Ta<sub>2</sub>Ti(110) surface (space group I4/mmm, no. 139), 13.9 Å film
functional: PBEsol
electronic density of states near the Fermi level (within about 0.2 eV): 1.577 states/eV per atom